Computed values

- ordered RbBr<sub>0.625</sub>Cl<sub>0.375</sub> (R-3m): r2SCAN+rVV10 distance to the next valence band 0.00 eV
- TiGeO<sub>4</sub> (P2<sub>1</sub>/c): DFT-r2SCAN distance to the next valence band 0.60 eV
- C<sub>6</sub>H<sub>2</sub>Br<sub>2</sub>ClF (P2<sub>1</sub>/c): r2SCAN+rVV10 distance to the next valence band 0.00 eV
- CuAu-I ordered InGaAs2 (P-4m2): r2SCAN+rVV10 distance to the next valence band 0.00 eV
- PaTlK2S4 (P2/m): r2SCAN+rVV10 distance to the next valence band 0.90 eV
- SrCaPb (Pnma): DFT-r2SCAN distance to the next valence band 0.17 eV
- Tl<sub>2</sub>BeSnS<sub>4</sub> (I-4): r2SCAN+rVV10 distance to the next valence band 0.57 eV
- ordered Hg<sub>0.5</sub>Zn<sub>0.5</sub>O (R-3m): DFT-r2SCAN distance to the next valence band 0.00 eV